Sn3PbS2Se2 (C2/m) by MACE-MPA-0 (machine-learned potential) => bulk modulus B 49 GPa
Al2SiTi3Zr3 (P-62m, no. 189) by PBEsol => bulk modulus B 122 GPa
Y2OSeF2 (R-3m) by SevenNet-l3i5 (machine-learned potential) => bulk modulus B 104 GPa
BiMo3 (Pm-3n, no. 223) by PET-OMAD-S (machine-learned potential) => bulk modulus B 212 GPa